{"compound": "Ag₅Si", "space_group": "P6̄2m", "method": "SevenNet-l3i5 (machine-learned potential)", "polycrystalline shear modulus in the Voigt-Reuss-Hill approximation [GPa]": 8.64, "Young's modulus (Voigt–Reuss–Hill average) [GPa]": 25.14, "single-crystal elastic constant C11 [GPa]": 109.4, "single-crystal elastic constant C12 [GPa]": 86.56, "single-crystal elastic constant C13 [GPa]": 78.35, "single-crystal elastic constant C33 [GPa]": 121.0}
{"compound": "Ga₂ScN₃", "space_group": "Imm2", "method": "PBEsol", "polycrystalline shear modulus in the Voigt-Reuss-Hill approximation [GPa]": 62.81, "Young's modulus (Voigt–Reuss–Hill average) [GPa]": 167.7, "Voigt-Reuss-Hill Poisson ratio ν_VRH": 0.335, "longitudinal sound speed in the polycrystalline material [km/s]": 7.048, "aggregate shear-wave velocity VS [km/s]": 3.510}
{"compound": "antiperovskite Mg₃NAs", "space_group": "Pm3̄m", "method": "PBEsol", "polycrystalline shear modulus in the Voigt-Reuss-Hill approximation [GPa]": 75.65, "Young's modulus (Voigt–Reuss–Hill average) [GPa]": 178.2, "single-crystal elastic constant C11 [GPa]": 184.6, "single-crystal elastic constant C12 [GPa]": 45.96, "single-crystal elastic constant C44 [GPa]": 80.21}
{"compound": "Al₇Ag", "space_group": "P1̄", "method": "EAM (force field)", "polycrystalline shear modulus in the Voigt-Reuss-Hill approximation [GPa]": 26.32, "Young's modulus (Voigt–Reuss–Hill average) [GPa]": 71.78, "Voigt-Reuss-Hill Poisson ratio ν_VRH": 0.363, "longitudinal sound speed in the polycrystalline material [km/s]": 5.760, "aggregate shear-wave velocity VS [km/s]": 2.668, "elastic-constant Debye temperature TD [K]": 350.3}
{"compound": "Ag2CuAl6", "space_group": "P-3m1", "method": "PET-OMAD-S (machine-learned potential)", "polycrystalline shear modulus in the Voigt-Reuss-Hill approximation [GPa]": 33.34, "Young's modulus (Voigt–Reuss–Hill average) [GPa]": 88.85, "single-crystal elastic constant C11 [GPa]": 135.7, "single-crystal elastic constant C12 [GPa]": 68.25, "single-crystal elastic constant C13 [GPa]": 60.92, "single-crystal elastic constant C33 [GPa]": 143.7}
{"compound": "PtMoZrHf", "space_group": "P4mm", "method": "SevenNet-0 (machine-learned potential)", "polycrystalline shear modulus in the Voigt-Reuss-Hill approximation [GPa]": 18.24, "Young's modulus (Voigt–Reuss–Hill average) [GPa]": 52.89, "single-crystal elastic constant C11 [GPa]": 205.4, "single-crystal elastic constant C12 [GPa]": 167.8, "single-crystal elastic constant C13 [GPa]": 166.2, "single-crystal elastic constant C33 [GPa]": 180.5}
{"compound": "SrZrTeO6", "space_group": "P312", "method": "MACE-MPA-0 (machine-learned potential)", "polycrystalline shear modulus in the Voigt-Reuss-Hill approximation [GPa]": 40.03, "Young's modulus (Voigt–Reuss–Hill average) [GPa]": 103.5, "single-crystal elastic constant C11 [GPa]": 185.7, "single-crystal elastic constant C12 [GPa]": 91.83, "single-crystal elastic constant C13 [GPa]": 42.52, "single-crystal elastic constant C33 [GPa]": 94.03}
{"compound": "ordered Sr₀.₂₅Ba₀.₇₅S", "space_group": "Cmmm", "method": "MACE-MPA-0 (machine-learned potential)", "polycrystalline shear modulus in the Voigt-Reuss-Hill approximation [GPa]": 26.80, "Young's modulus (Voigt–Reuss–Hill average) [GPa]": 66.80, "Voigt-Reuss-Hill Poisson ratio ν_VRH": 0.246, "longitudinal sound speed in the polycrystalline material [km/s]": 4.448, "aggregate shear-wave velocity VS [km/s]": 2.580, "elastic-constant Debye temperature TD [K]": 267.5}